r2SCAN run on LiFeAl2O6 [C2/m], (010) surface, 12.6 Å film (remark: not the ground state) finished: surface energy = 1.56 J/m²
HSEsol run on Zn2MgN2 [P-3m1], (10-11) facet, film thickness 5.1 Å (remark: doubtful: it includes the strain energy of another functional's geometry) finished: surface energy = 1.21 J/m²
r²SCAN+D3(BJ) run on AuRhNb [I4mm], (100) facet, film thickness 8.4 Å finished: surface energy = 2.88 J/m²
r2SCAN run on Nb2ScB6 [P6/mmm], (10-10) facet, film thickness 18.6 Å finished: surface energy = 3.62 J/m²
r2SCAN run on CuGdS2 [P21/c], (110) facet, film thickness 9.3 Å finished: surface energy = 0.69 J/m²
r²SCAN+SOC run on KIrS2 [R3m], (11-20) surface, 16.6 Å film (remark: doubtful: it includes the strain energy of another functional's geometry) finished: surface energy = 0.92 J/m²
rigid-ion Morse (force field) run on ZrMg2O4 [C2/m], (010) facet, film thickness 6.6 Å finished: surface energy = 1.81 J/m²
SG4 run on GaZnAsS [R3m], (11-20) facet, film thickness 17.6 Å (remark: doubtful: it includes the strain energy of another functional's geometry) finished: surface energy = 0.52 J/m²
PET-MAD-S 1.6 (machine-learned potential) run on Ti3PN [Cmcm], (110) surface, 12.1 Å film finished: surface energy = 2.45 J/m²
r2SCAN run on AgCo3Nb2 [Ama2], (010) facet, film thickness 12.4 Å finished: surface energy = 2.18 J/m²
r2SCAN run on MoNb3CN2 [Immm], (100) facet, film thickness 10.9 Å finished: surface energy = 1.70 J/m²
r2SCAN run on Al3Fe8 [R-3m], (10-11) facet, film thickness 10.3 Å (remark: doubtful: it includes the strain energy of another functional's geometry) finished: surface energy = 2.33 J/m²
HSEsol run on Ti2CoIn [C2/m], (100) surface, 18.5 Å film (remark: doubtful: it includes the strain energy of another functional's geometry) finished: surface energy = 1.85 J/m²
vdW-DF2 run on Zn5La4Ca [P4/mmm], (110) facet, film thickness 10.4 Å (remark: doubtful: it includes the strain energy of another functional's geometry) finished: surface energy = 0.67 J/m²
HISS run on AlCu2PtSc4 [R-3m], (11-20) facet, film thickness 11.5 Å (remark: doubtful: it includes the strain energy of another functional's geometry) finished: surface energy = 1.42 J/m²
rev-vdW-DF2 run on SnGaTi4 [P-6m2], (11-20) facet, film thickness 9.2 Å (remark: doubtful: it includes the strain energy of another functional's geometry) finished: surface energy = 1.63 J/m²
r²SCAN+rVV10 run on MnAu4Ag [P4/mmm], (101) surface, 6.3 Å film (remark: not the ground state; doubtful: it includes the strain energy of another functional's geometry) finished: surface energy = 1.55 J/m²
r2SCAN run on IrLa2Ca [R-3m], (11-20) facet, film thickness 8.3 Å finished: surface energy = 0.81 J/m²
HSE06 run on Cu4Au [Immm], (010) facet, film thickness 7.1 Å (remark: doubtful: it includes the strain energy of another functional's geometry) finished: surface energy = 1.29 J/m² [experimental value: Cu0.8Au0.2 (alloy): mean surface energy 1.16 J/m² (1123 K)]
PBEsol run on Cd5SSeTe3 [R3m], (11-20) facet, film thickness 4.4 Å finished: surface energy = 0.23 J/m²
LDA run on Ga2Co2Sr [I4/mmm], (100) facet, film thickness 8.3 Å (remark: doubtful: it includes the strain energy of another functional's geometry) finished: surface energy = 1.56 J/m²
PBEsol run on AgLaCs2I6 [P-3m1], (10-10) facet, film thickness 7.2 Å finished: surface energy = 0.06 J/m²
rev-vdW-DF2 run on strontium titanium trioxide [R-3], (11-20) facet, film thickness 5.4 Å (remark: doubtful: it includes the strain energy of another functional's geometry) finished: surface energy = 0.75 J/m²
LDA run on Pd3Ta [P21/m], (100) facet, film thickness 9.5 Å (remark: doubtful: it includes the strain energy of another functional's geometry) finished: surface energy = 2.38 J/m²
r²SCAN+SOC run on AuSr2 [Pnnm], (001) facet, film thickness 9.0 Å finished: surface energy = 0.55 J/m²
MS1 run on Pd4Pt4Fe [I4/mmm], (100) facet, film thickness 8.2 Å (remark: doubtful: it includes the strain energy of another functional's geometry) finished: surface energy = 2.21 J/m²
MACE-MPA-0 (machine-learned potential) run on Ti3WO8 [Immm], (010) facet, film thickness 9.8 Å finished: surface energy = 0.60 J/m²
HISS run on In2HfSiO7 [Cm], (010) surface, 13.2 Å film (remark: doubtful: it includes the strain energy of another functional's geometry) finished: surface energy = 1.14 J/m²
r2SCAN run on ZrTiSi [P4/nmm], (100) surface, 3.8 Å film finished: surface energy = 2.22 J/m²
r2SCAN run on ZnCaO2 [Pnma], (001) facet, film thickness 10.7 Å finished: surface energy = 1.37 J/m²
HISS run on In4TaTi5 [P4/mmm], (101) facet, film thickness 11.7 Å (remark: doubtful: it includes the strain energy of another functional's geometry) finished: surface energy = 2.00 J/m²
HSE06 run on Ga3CoZr2 [P63/mmc], (10-10) facet, film thickness 4.5 Å (remark: doubtful: it includes the strain energy of another functional's geometry) finished: surface energy = 1.33 J/m²